DFT results

r2SCAN gives CaPb$_{2}$Br$_{5}$Cl (No. 8) (remark: doubtful: it includes the strain energy of another functional's geometry) a formation energy per atom of -1.64 eV per atom.

HSE06 gives MgZn$_{2}$Se$_{2}$Te (No. 44) a formation energy per atom of -0.92 eV per atom.

LDA gives ordered Hf$_{0.25}$Ti$_{0.75}$N (No. 25) (remark: doubtful: it includes the strain energy of another functional's geometry) a formation energy per atom of -2.06 eV per atom.

PBEsol gives SrMgCuZn (R3m) a formation energy per atom of -0.09 eV per atom.

SevenNet-0 (machine-learned potential) gives TaNb$_{2}$Si$_{2}$C$_{5}$ (No. 156) a formation energy per atom of -0.09 eV per atom.

rVV10 gives MnPtSe$_{4}$ (No. 2) a formation energy per atom of -0.37 eV per atom.

WC predicts that Ti$_{3}$Ta$_{2}$Zn (No. 65) (remark: doubtful: it includes the strain energy of another functional's geometry) has a formation energy per atom of 0.00 eV per atom.

LDA predicts that Rb2CsIrCl6 (I4/m) has a formation energy per atom of -1.80 eV per atom.

mBEEF gives HfSnO4 (P-421m) (remark: doubtful: it includes the strain energy of another functional's geometry) a formation energy per atom of -2.82 eV per atom.

SevenNet-l3i5 (machine-learned potential) predicts that ordered CsK$_{0.5}$Rb$_{0.5}$AgP (No. 6) has a formation energy per atom of -0.33 eV per atom.

BEEF-vdW gives Cd$_{3}$Sc$_{3}$Sb$_{3}$SeS$_{2}$ (No. 8) a formation energy per atom of -0.63 eV per atom.

PBEsol gives YScHf (No. 107) a formation energy per atom of 0.10 eV per atom.

LDA gives Sr9PN5 (Cm) (remark: doubtful: it includes the strain energy of another functional's geometry) a formation energy per atom of -0.80 eV per atom.

vdW-DF2 gives Ba2Au (P-3m1) a formation energy per atom of -0.74 eV per atom.

SCAN+rVV10 gives Ti$_{3}$Ru (No. 71) a formation energy per atom of -0.49 eV per atom.

PBEsol predicts that Ti$_{2}$SnS$_{6}$ (No. 164) (remark: doubtful: it includes the strain energy of another functional's geometry) has a formation energy per atom of -1.04 eV per atom.

r²SCAN+D3(BJ)-ATM predicts that Sc3Al3PNO6 (Cm) has a formation energy per atom of -2.75 eV per atom.

PET-OMat-S (machine-learned potential) predicts that TaVMo$_{2}$ (No. 65) has a formation energy per atom of -0.08 eV per atom.

OFR2 gives Ag$_{4}$Zn$_{2}$Ge (No. 65) (remark: doubtful: it includes the strain energy of another functional's geometry) a formation energy per atom of 0.08 eV per atom.

mBEEF predicts that Sn$_{3}$S$_{2}$SeTe$_{3}$ (No. 146) (remark: doubtful: it includes the strain energy of another functional's geometry) has a formation energy per atom of -0.11 eV per atom.

PET-OMat-S (machine-learned potential) gives Na2AgTlCl6 (R3, #146) a formation energy per atom of -1.26 eV per atom.

rev-vdW-DF2 predicts that ZrTeHBr (No. 160) has a formation energy per atom of -1.13 eV per atom.

HSE06 gives MgYPdAg (No. 216) (remark: doubtful: it includes the strain energy of another functional's geometry) a formation energy per atom of -0.60 eV per atom.

SevenNet-0 (machine-learned potential) gives Ba$_{2}$GeO$_{4}$ (No. 62) a formation energy per atom of -2.52 eV per atom.